Computed values

| crystal | symmetry | system | theory | remark | E_form [eV per atom] |
|---|---|---|---|---|---|
| tetragonal LiAl2In3S4Se4 | P-4 | - | PET-OMAD-S (machine-learned potential) | - | -0.77 |
| monoclinic AgCuSnTe3 | P2_1/m | - | GGA-PBEsol | - | -0.08 |
| rhombohedral LuWN3 | R3c | - | r²SCAN | - | -1.17 |
| LiZrCu4 | F-43m | - | MS0 | - | -0.16 |
| MgCd2ZnTeS3 | Cm | - | PET-OMAD-S (machine-learned potential) | - | -0.74 |
| TiRuRhIn | F-43m | - | HSE | doubtful: it includes the strain energy of another functional's geometry | -0.82 |
| Zr4PtSi | P4/mcc | - | PET-MAD-S 1.6 (machine-learned potential) | - | -0.81 |
| triclinic ordered Mg0.125Zn0.5Cd0.375S0.25Se0.25Te0.5 | P1 | - | HSE | - | -0.76 |
| monoclinic Sn4PbHgSe6 | C2/m | - | HSE | doubtful: it includes the strain energy of another functional's geometry | -0.37 |
| double perovskite Sr2InNbO6 | P2_1/c | - | r2SCAN+D3(BJ)-ATM | doubtful: it includes the strain energy of another functional's geometry | -2.94 |
| LaPd2GeSb | P4/nmm | - | r2SCAN+SOC | doubtful: it includes the strain energy of another functional's geometry | -0.96 |
| tetragonal YZn2Ga2 | P4/nmm | - | GGA-PBEsol | - | -0.48 |
| CaIn2Ir4Sn4 | I-42m | - | optB88-vdW | doubtful: it includes the strain energy of another functional's geometry | -0.23 |
| rhombohedral YI3 | R-3 | isolated sheet, 1L | rev-vdW-DF2 | - | -1.70 |
| hexagonal Zr2V3Ir | P6_3/mmc | - | PET-OMAD-S (machine-learned potential) | - | -0.38 |
| monoclinic ordered Ta0.5Nb0.5AsSe | C2/c | - | r2SCAN+SOC | - | -0.66 |
| orthorhombic K4Ag2SbBi | Amm2 | - | GGA-PBEsol | - | -0.35 |
| orthorhombic BaYAuTe3 | Cmcm | - | r²SCAN | - | -1.47 |
| tetragonal Ag4Pt5 | I4/mmm | - | HSE | - | 0.02 |
| InTiF5 | Imm2 | - | PET-MAD-S 1.6 (machine-learned potential) | - | -3.16 |
| monoclinic ordered Al0.375Ga0.625P0.25Sb0.75 | Pm | - | DFT-LDA | doubtful: it includes the strain energy of another functional's geometry | -0.16 |
| orthorhombic CaNiAl | Pbcm | - | r²SCAN | - | -0.39 |
| Hf6PdGa2 | P-62m | - | GGA-PBEsol | - | -0.43 |
| Cu4MnTe3Se | Cm | - | PET-OMat-S (machine-learned potential) | - | -0.13 |